Crystal & Space group & Functional & Calculated band gap E$_g$ [eV] \\
\hline
VW5Sn2 & P-4m2 & TM & 0.00 \\